DFT results

compound, symmetry, method, result
sodium indium tin oxide (NaInSnO4), Pnma, r2SCAN+rVV10, separation ΔE between the top valence band and the next lower band at the hole band edge 0.01 eV; minimum energy separation to the next conduction band for states near the CBM 1.61 eV; closest approach in energy of the top valence band to the next lower band around the VBM 0.00 eV; magnitude of the exchange splitting of the conduction band edge 0.00 eV; absolute VBM offset between spin channels 0.00 eV
IF5, I4mm, r2SCAN, separation ΔE between the top valence band and the next lower band at the hole band edge 1.17 eV; minimum energy separation to the next conduction band for states near the CBM 1.29 eV; closest approach in energy of the top valence band to the next lower band around the VBM 1.04 eV
Pb2ZnSi2O7, P-421m, r2SCAN, separation ΔE between the top valence band and the next lower band at the hole band edge 0.50 eV; minimum energy separation to the next conduction band for states near the CBM 1.43 eV; closest approach in energy of the top valence band to the next lower band around the VBM 0.11 eV; magnitude of the exchange splitting of the conduction band edge 0.00 eV; absolute VBM offset between spin channels 0.00 eV
NaSbClF5, P1, r2SCAN+rVV10, separation ΔE between the top valence band and the next lower band at the hole band edge 0.21 eV; minimum energy separation to the next conduction band for states near the CBM 4.26 eV; closest approach in energy of the top valence band to the next lower band around the VBM 0.06 eV